Q: What does AMSET without the carriers' screening of phonons (r2SCAN's bands fitted to HSE06's, with spin-orbit coupling) give for SnMgCu$_2$Te$_4$ (No. 121)?
A: The relative contribution of polar optical phonons to electron scattering in the pure crystal at 300 K is 89 %, the n-type power factor anisotropy at 300 K (AMSET, best-axis peak over worst-axis value at the same doping) is 1.4, the AMSET power factor at 300 K and optimal electron doping along the most favourable axis is 19.8 μW/(cm K²), the electrical conductivity at an electron concentration of 10¹⁹ cm⁻³ and 300 K (AMSET) is 444 S/cm and the electron mobility at n = 10¹⁹ cm⁻³ and 300 K (AMSET) is 277 cm2/V·s.

Task: estimate the AMSET without the carriers' screening of phonons (r2SCAN's bands fitted to HSE06's, with spin-orbit coupling) result for ZnLaCsTe$_3$ (No. 63).
Answer: relative contribution of polar optical phonons to electron scattering in the pure crystal at 300 K 99 %, n-type power factor anisotropy at 300 K (AMSET, best-axis peak over worst-axis value at the same doping) 101.2, AMSET power factor at 300 K and optimal electron doping along the most favourable axis 8.6 μW/(cm K²), electrical conductivity at an electron concentration of 10¹⁹ cm⁻³ and 300 K (AMSET) 21 S/cm and electron mobility at n = 10¹⁹ cm⁻³ and 300 K (AMSET) 13 cm2/V·s

Task: estimate the AMSET without the carriers' screening of phonons (r2SCAN's bands fitted to HSE06's, with spin-orbit coupling) result for ScBi$_2$Se$_4$Cl (No. 12).
Answer: relative contribution of polar optical phonons to electron scattering in the pure crystal at 300 K 99 %, n-type power factor anisotropy at 300 K (AMSET, best-axis peak over worst-axis value at the same doping) 2.9, AMSET power factor at 300 K and optimal electron doping along the most favourable axis 2.7 μW/(cm K²), electrical conductivity at an electron concentration of 10¹⁹ cm⁻³ and 300 K (AMSET) 64 S/cm and electron mobility at n = 10¹⁹ cm⁻³ and 300 K (AMSET) 40 cm2/V·s

Q: What does AMSET without the carriers' screening of phonons (r2SCAN's bands fitted to HSE06's, with spin-orbit coupling) give for chalcopyrite BeSnAs2 (I-42d)?
A: The relative contribution of polar optical phonons to electron scattering in the pure crystal at 300 K is 96 %, the n-type power factor anisotropy at 300 K (AMSET, best-axis peak over worst-axis value at the same doping) is 9.6, the AMSET power factor at 300 K and optimal electron doping along the most favourable axis is 29.7 μW/(cm K²), the electrical conductivity at an electron concentration of 10¹⁹ cm⁻³ and 300 K (AMSET) is 293 S/cm and the electron mobility at n = 10¹⁹ cm⁻³ and 300 K (AMSET) is 183 cm2/V·s.

Task: estimate the AMSET without the carriers' screening of phonons (r2SCAN's bands fitted to HSE06's, with spin-orbit coupling) result for Al$_2$ZnGeN$_4$ (No. 121).
Answer: relative contribution of polar optical phonons to electron scattering in the pure crystal at 300 K 78 %, n-type power factor anisotropy at 300 K (AMSET, best-axis peak over worst-axis value at the same doping) 1.3, AMSET power factor at 300 K and optimal electron doping along the most favourable axis 5.7 μW/(cm K²), electrical conductivity at an electron concentration of 10¹⁹ cm⁻³ and 300 K (AMSET) 252 S/cm and electron mobility at n = 10¹⁹ cm⁻³ and 300 K (AMSET) 157 cm2/V·s

Task: estimate the AMSET without the carriers' screening of phonons (r2SCAN's bands fitted to HSE06's, with spin-orbit coupling) result for Cd4TeSeS2 (I-42m).
Answer: relative contribution of polar optical phonons to electron scattering in the pure crystal at 300 K 95 %, n-type power factor anisotropy at 300 K (AMSET, best-axis peak over worst-axis value at the same doping) 1.0, AMSET power factor at 300 K and optimal electron doping along the most favourable axis 2.6 μW/(cm K²), electrical conductivity at an electron concentration of 10¹⁹ cm⁻³ and 300 K (AMSET) 293 S/cm and electron mobility at n = 10¹⁹ cm⁻³ and 300 K (AMSET) 183 cm2/V·s

Q: What does AMSET without the carriers' screening of phonons (r2SCAN's bands fitted to HSE06's, with spin-orbit coupling) give for Cd$_4$HgSe$_5$ (No. 160)?
A: The relative contribution of polar optical phonons to electron scattering in the pure crystal at 300 K is 97 %, the n-type power factor anisotropy at 300 K (AMSET, best-axis peak over worst-axis value at the same doping) is 1.1, the AMSET power factor at 300 K and optimal electron doping along the most favourable axis is 2.8 μW/(cm K²), the electrical conductivity at an electron concentration of 10¹⁹ cm⁻³ and 300 K (AMSET) is 496 S/cm and the electron mobility at n = 10¹⁹ cm⁻³ and 300 K (AMSET) is 309 cm2/V·s.

Task: estimate the AMSET without the carriers' screening of phonons (r2SCAN's bands fitted to HSE06's, with spin-orbit coupling) result for tetraindium tritelluride (No. 58).
Answer: relative contribution of polar optical phonons to electron scattering in the pure crystal at 300 K 98 %, n-type power factor anisotropy at 300 K (AMSET, best-axis peak over worst-axis value at the same doping) 1.6, AMSET power factor at 300 K and optimal electron doping along the most favourable axis 6.1 μW/(cm K²), electrical conductivity at an electron concentration of 10¹⁹ cm⁻³ and 300 K (AMSET) 424 S/cm and electron mobility at n = 10¹⁹ cm⁻³ and 300 K (AMSET) 264 cm2/V·s

Task: estimate the AMSET without the carriers' screening of phonons (r2SCAN's bands fitted to HSE06's, with spin-orbit coupling) result for La3CuO6 (P2/m).
Answer: relative contribution of polar optical phonons to electron scattering in the pure crystal at 300 K 97 %, n-type power factor anisotropy at 300 K (AMSET, best-axis peak over worst-axis value at the same doping) 126.6, AMSET power factor at 300 K and optimal electron doping along the most favourable axis 5.7 μW/(cm K²), electrical conductivity at an electron concentration of 10¹⁹ cm⁻³ and 300 K (AMSET) 11 S/cm and electron mobility at n = 10¹⁹ cm⁻³ and 300 K (AMSET) 7 cm2/V·s

Q: What does AMSET without the carriers' screening of phonons (r2SCAN's bands fitted to HSE06's, with spin-orbit coupling) give for Cd$_2$OS (No. 122)?
A: The relative contribution of polar optical phonons to electron scattering in the pure crystal at 300 K is 81 %, the n-type power factor anisotropy at 300 K (AMSET, best-axis peak over worst-axis value at the same doping) is 1.0, the AMSET power factor at 300 K and optimal electron doping along the most favourable axis is 2.3 μW/(cm K²), the electrical conductivity at an electron concentration of 10¹⁹ cm⁻³ and 300 K (AMSET) is 260 S/cm and the electron mobility at n = 10¹⁹ cm⁻³ and 300 K (AMSET) is 163 cm2/V·s.

Q: What does AMSET without the carriers' screening of phonons (r2SCAN's bands fitted to HSE06's, with spin-orbit coupling) give for RuSi2 (Cmce)?
A: The relative contribution of polar optical phonons to electron scattering in the pure crystal at 300 K is 97 %, the n-type power factor anisotropy at 300 K (AMSET, best-axis peak over worst-axis value at the same doping) is 3.7, the AMSET power factor at 300 K and optimal electron doping along the most favourable axis is 21.0 μW/(cm K²), the electrical conductivity at an electron concentration of 10¹⁹ cm⁻³ and 300 K (AMSET) is 254 S/cm and the electron mobility at n = 10¹⁹ cm⁻³ and 300 K (AMSET) is 158 cm2/V·s.

Task: estimate the AMSET without the carriers' screening of phonons (r2SCAN's bands fitted to HSE06's, with spin-orbit coupling) result for NaSb$_3$O$_4$Cl$_2$ (No. 38).
Answer: relative contribution of polar optical phonons to electron scattering in the pure crystal at 300 K 93 %, n-type power factor anisotropy at 300 K (AMSET, best-axis peak over worst-axis value at the same doping) 13.9, AMSET power factor at 300 K and optimal electron doping along the most favourable axis 2.1 μW/(cm K²), electrical conductivity at an electron concentration of 10¹⁹ cm⁻³ and 300 K (AMSET) 23 S/cm and electron mobility at n = 10¹⁹ cm⁻³ and 300 K (AMSET) 15 cm2/V·s

Task: estimate the AMSET without the carriers' screening of phonons (r2SCAN's bands fitted to HSE06's, with spin-orbit coupling) result for wurtzite CdSe (P63mc).
Answer: relative contribution of polar optical phonons to electron scattering in the pure crystal at 300 K 97 %, n-type power factor anisotropy at 300 K (AMSET, best-axis peak over worst-axis value at the same doping) 1.1, AMSET power factor at 300 K and optimal electron doping along the most favourable axis 2.7 μW/(cm K²), electrical conductivity at an electron concentration of 10¹⁹ cm⁻³ and 300 K (AMSET) 359 S/cm and electron mobility at n = 10¹⁹ cm⁻³ and 300 K (AMSET) 224 cm2/V·s

Q: What does AMSET without the carriers' screening of phonons (r2SCAN's bands fitted to HSE06's, with spin-orbit coupling) give for Zn$_2$Si$_2$BiAs$_3$ (No. 5)?
A: The relative contribution of polar optical phonons to electron scattering in the pure crystal at 300 K is 93 %, the n-type power factor anisotropy at 300 K (AMSET, best-axis peak over worst-axis value at the same doping) is 1.1, the AMSET power factor at 300 K and optimal electron doping along the most favourable axis is 10.5 μW/(cm K²), the electrical conductivity at an electron concentration of 10¹⁹ cm⁻³ and 300 K (AMSET) is 1112 S/cm and the electron mobility at n = 10¹⁹ cm⁻³ and 300 K (AMSET) is 694 cm2/V·s.